Calculated properties

a vacancy of Mo beside an adatom of H in free-standing monolayer 2H-MoTe2 by r²SCAN+rVV10 (remark: the same atoms are lower as another defect; not checked against measurements) -> formation energy when neutral (from H2 gas and bcc Mo) 3.93 eV
free-standing 2H-phase WSe2 monolayer with one Se atom replaced by CH3 by HSE06 hybrid DFT (remark: the same atoms are lower as another defect; a lower bound, as the guest's own compounds aren't counted; not checked against measurements) -> E_f (q = 0), W-rich, μ_C from graphite and μ_H from H2 gas 2.19 eV, E_f (q = 0), Se-rich, μ_C from graphite and μ_H from H2 gas 3.16 eV
Re on Mo's site in free-standing monolayer MoS2 (2H) under 2% biaxial compression by rev-vdW-DF2 (remark: a lower bound, as the guest's own compounds aren't counted; not checked against measurements) -> neutral defect formation energy under Mo-rich conditions, with μ_Re referenced to hcp Re 1.94 eV, neutral defect formation energy under S-rich conditions, with μ_Re referenced to hcp Re -0.70 eV
W vacancy–H adatom complex in freestanding monolayer 2H-WS2 by HSE06 hybrid DFT (remark: not checked against measurements) -> formation energy when neutral (from H2 gas and bcc W) 6.88 eV
a vacancy of Mo in free-standing monolayer 2H-MoSe2 by rev-vdW-DF2 (remark: not checked against measurements) -> formation energy of the neutral defect relative to bulk bcc Mo 5.86 eV, E^f(q = 0) at the Mo-rich limit 5.86 eV, E^f(q = 0) at the Se-rich limit 4.02 eV
nitrogen adatom on free-standing monolayer hexagonal BN by rev-vdW-DF2 (remark: not checked against measurements) -> E_f(q = 0), N2 gas reference 4.62 eV, E^f(q = 0) at the B-rich limit 7.17 eV, E^f(q = 0) at the N-rich limit 4.62 eV